Simulation summary

NO adsorbed on the clean In$_{0.5}$Ga$_{0.5}$As(110) surface, adsorbed without dissociation, 0.69/nm² by r2SCAN+rVV10 (remark: the alloy is an ordered stand-in; a bond of the surface opens) => minimum O-In distance between adsorbate O and surface In 2.33 angstrom, minimum N-Ga distance between adsorbate N and surface Ga 2.00 angstrom, minimum O-Ga distance between adsorbate O and surface Ga 1.92 angstrom, minimum N-As distance between adsorbate N and surface As 1.87 angstrom, largest change in N–O bond distance upon adsorption 0.263 angstrom
acetic acid adsorbed on fluorinated bixbyite In2O3(111), with 10.1 F per nm², coverage 0.56 per nm², intact by r2SCAN+rVV10 (remark: one of several forms of this termination) => minimum O-In distance between adsorbate O and surface In 2.16 angstrom, shortest O-H···F hydrogen bond length, from adsorbate H to acceptor F 1.48 angstrom, largest change in C–O bond distance upon adsorption -0.063 angstrom, largest change in O–H bond distance upon adsorption 0.053 angstrom, largest change in C–H bond distance upon adsorption -0.006 angstrom